Simulation summary

Formula, Symmetry, Functional, Remark, Energy of mixing from HfS2 and ZrS2 in the R-3m structure [meV/atom]
rhombohedral HfZr3S8, "R-3m, No. 166", vdW-DF3-opt1, doubtful: it includes the strain energy of another functional's geometry, 0.458